{"compound": "NiO", "space_group": "Fm-3m", "system": "-1.2% biaxial strain in the (001) plane", "method": "WC", "remark": "not the ground state", "spin polarisation of the electronic states near the Fermi level [%]": 0.31}